hafnium tin selenide HfSnSe4 in Cmmm by r2SCAN => ΔHf -0.8 eV/atom
CuGaSiO4 in Cc, (001) biaxial strain, ε∥ = +1%, ε⊥ = 0 by r2SCAN => ΔE vs. the undeformed cell 1.659 meV/atom, mean in-plane stress σ∥ (positive = tensile) 2.294 GPa